At the DFT (r2SCAN) level, the point defect v(S)× (site 2 of 3) in Zn₆S₃Se₂Te (P3m1) (36-site supercell) shows an average outward displacement of the defect's nearest neighbors of -0.255 Å and a max. displacement of host atoms of 0.812 Å.
According to DFT (r2SCAN), the point defect Ga(P)× (site 2 of 7) in InGa₂Al₄P₇ (Imm2) (28-site supercell) has an average outward displacement of the defect's nearest neighbors of 0.114 Å and a max. displacement of host atoms of 0.127 Å.